compound & case & method & remark & initial-state O 1s core-level binding energy shift relative to the O average in the defect-free film [eV] & change in the atom's initial-state O 1s binding energy on introducing the defect [eV] \\
\hline
amorphous oxide with a metal composition of In:Ga:Zn = 5:1:6 & O atom (bonded to 1 In and 3 Zn; 3.03 Å from the defect) at interstitial H (charge -1; as a hydroxyl; nearest metals Zn at 2.3 Å, Zn at 2.6 Å, In at 2.7 Å, In at 2.9 Å and In at 2.9 Å) & r2SCAN & not checked against measurements; a learned potential made the glass; it may ionize in a larger cell; metals trap two of the electrons, and in HSE06 such forms are almost never as stable as charge +1; includes a lasting rearrangement of the glass; without the cell's charged background, about 0.2 eV higher per unit of positive charge; with the core hole its sign may differ & 0.28 & 0.06 \\